First-principles data

crystal	symmetry	system	theory	mean initial-state Pd 3d5/2 core-level binding energy [eV]	maximum Pd 3d5/2 BE difference between sites (initial-state estimate) [eV]
tetragonal SnPd4	I4/m, no. 87	element: Pd	r²SCAN, initial state alone	335.13	0.00